## CoPb [Pm-3m]
PBEsol results
cell volume per atom: 17.1 Å³/atom

## Co₃NiSi₈ [Cmmm]
GFN1-xTB (tight binding) results
cell volume per atom: 13.9 Å³/atom

## CsRbTiCl₆ [F-43m]
PBE results
remark: doubtful
m_e*: 3.20 mₑ

## MoReSe4 [Cm], on the lattice of MoReTe4
PBE+D3(BJ) results
DOS near E_F (about ±0.2 eV): 0.524 states/eV per atom

## PbGe₂SiO₈ [P2]
PBE results
remark: doubtful
total (electronic + ionic) dielectric constant: 20.6

## ordered Ba₀.₅Ca₀.₅Pd₂As₂ [I4/mmm]
PBEsol results
formation energy per atom: -0.73 eV atom⁻¹

## PdCd₃ [Pm-3m], -1.5% uniaxial strain along [001]
PET-OMAD-S (machine-learned potential) results
strain energy: 0.328 meV per atom
σ_uniaxial (tensile > 0): -0.306 GPa

## Ni3Sb [P63/mmc], +0.5% biaxial strain in the (0001) plane
PBEsol results
ε_zz (z normal to the (0001) plane): -0.484 %